Calculated properties

According to DFT (LDA), the (010) surface of Hg3STe2 in Imm2 (13.4 Å film) has an electron affinity (EA) of 5.01 eV.
At the DFT (r2SCAN) level, the (100) surface of MgAg2SiTe4 in I-42m (15.7 Å film) shows an electron affinity (EA) of 5.01 eV.
At the TASK level, the (010) Cs<sub>2</sub>Li<sub>3</sub>At<sub>5</sub> surface in C2/m (film 4.8 angstroms in thickness) shows an electron affinity (EA) of 0.32 eV.
According to hybrid DFT (HSE06), the (010) surface of Sc2Te3 in P21/m (4.1 Å film) has an electron affinity (EA) of 4.02 eV.
At the hybrid DFT (HSE06) level, the (100) BaSF surface in C2/m (film 8.8 angstroms in thickness) shows an electron affinity (EA) of 1.01 eV.
At the vdW-DF2 level, the (10-10) ScGaAl<sub>2</sub>O<sub>6</sub> surface in P-3m1 (film 10.9 angstroms in thickness) shows an electron affinity (EA) of 3.91 eV.
At the hybrid DFT (HSE06) level, the (100) surface of Cs2GeCl5Br in I4mm (7.3 Å film) shows an electron affinity (EA) of 4.03 eV.
According to DFT (LDA), an isolated sheet of TaS<sub>2</sub>H in R3m (2L) has an electron affinity (EA) of 4.38 eV.
According to rev-vdW-DF2, an isolated sheet of Mo<sub>2</sub>Se<sub>3</sub>Te in P2/m (3L) (remark: doubtful) has an electron affinity (EA) of 4.52 eV.
At the WC level, the (100) surface of BaMgS2 in Pmmn (12.5 Å film) shows an electron affinity (EA) of 2.15 eV.
At the DFT (r2SCAN) level, the (11-20) MgHgZn<sub>2</sub>S<sub>4</sub> surface in R3m (film 9.8 angstroms in thickness) shows an electron affinity (EA) of 3.83 eV.
According to PBEsol+D3(BJ), the (010) BaAu<sub>2</sub>GeTe<sub>4</sub> surface in I222 (film 11.9 angstroms in thickness) has an electron affinity (EA) of 4.47 eV.
According to optB88-vdW, a sheet of Mo2SSe3 (remark: doubtful) has an electron affinity (EA) of 4.28 eV.
At the hybrid DFT (HSE06) level, a (001) film of VSiO3 (about 10 Å thick (on the ordered crystal's own axes), with Se for the outermost O) (remark: doubtful) shows an electron affinity (EA) of 4.63 eV.
At the DFT (LDA) level, a sheet of GeC in P2/m (1 layer) shows an electron affinity (EA) of 4.51 eV.
At the SG4 level, the (001) TlCdBr<sub>3</sub> surface in Pnma (film 7.6 angstroms in thickness) shows an electron affinity (EA) of 3.02 eV.
According to rMS-RPBEl, the (100) Hg<sub>5</sub>S<sub>2</sub>Te<sub>3</sub> surface in I-4m2 (film 4.4 angstroms in thickness) (remark: doubtful: the cells may differ in a second way, such as a distortion that only some of them made, so their differences needn't come from the stated change) has an electron affinity (EA) of 3.96 eV.
At the DFT (LDA) level, the (100) surface of Ca2CdAsBi in Cmc21 (6.7 Å film) shows an electron affinity (EA) of 4.08 eV.
According to HISS, a (110)-oriented surface of PbO<sub>2</sub> (lead dioxide) in C2/m (film 8.8 angstroms in thickness) has an electron affinity (EA) of 6.52 eV.
According to DFT-PBEsol, the (100) MgCd<sub>2</sub>SSe<sub>2</sub> surface in Cmc2<sub>1</sub> (film 18.9 angstroms in thickness) has an electron affinity (EA) of 4.44 eV.
According to DFT (r2SCAN), the (110) Fr<sub>2</sub>ScAgCl<sub>6</sub> surface in Fm-3m (film 11.0 angstroms in thickness) has an electron affinity (EA) of 3.35 eV.
At the BEEF-vdW level, the (110) Ca<sub>3</sub>PbH<sub>2</sub> surface in Cmcm (film 20.8 angstroms in thickness) shows an electron affinity (EA) of 3.03 eV.
At the N12 level, a (110)-oriented surface of HfZrO<sub>4</sub> (HZO) in I4<sub>1</sub>/amd (film 7.1 angstroms in thickness) shows an electron affinity (EA) of 1.90 eV.
According to DFT-PBEsol, a sheet of CeH2P2O6 in P-3m1 (2 layers) has an electron affinity (EA) of 5.02 eV.
At the DFT (LDA) level, a (100)-oriented surface of HfO<sub>2</sub> (hafnia) in Pmn2<sub>1</sub> (film 8.5 angstroms in thickness) shows an electron affinity (EA) of 2.61 eV. Measurements on HfO2 (phase not stated) find an electron affinity of 2.5 eV.
According to DFT (r2SCAN), Zn substituting for Al (6-fold site) in a sheet of Al2S3 (1 in 8) (remark: doubtful) has an electron affinity (EA) of 6.70 eV.
According to HSEsol, the (010) CdZnO<sub>2</sub> surface in Pna2<sub>1</sub> (film 13.7 angstroms in thickness) has an electron affinity (EA) of 4.80 eV.
According to hybrid DFT (HSE06), the (010) Mg<sub>2</sub>Zn<sub>3</sub>S<sub>4</sub>Se surface in Cm (film 7.8 angstroms in thickness) has an electron affinity (EA) of 3.07 eV.
According to hybrid DFT (HSE06), the (11-20) BaMnP<sub>2</sub>S<sub>8</sub> surface in P-3 (film 8.7 angstroms in thickness) has an electron affinity (EA) of 5.84 eV.
At the r2SCAN+D4 level, the (10-10) In<sub>6</sub>N<sub>3</sub>PAs<sub>2</sub> surface in P31m (film 5.8 angstroms in thickness) shows an electron affinity (EA) of 4.58 eV.
At the DFT (r2SCAN) level, a (100)-oriented surface of Li<sub>3</sub>NbO<sub>4</sub> (lithium orthoniobate) in I4/mmm (film 8.2 angstroms in thickness) shows an electron affinity (EA) of 3.08 eV.
At the DFT (r2SCAN) level, the (001) LiMnF<sub>4</sub> surface in P2<sub>1</sub>/c (film 13.1 angstroms in thickness) shows an electron affinity (EA) of 5.40 eV.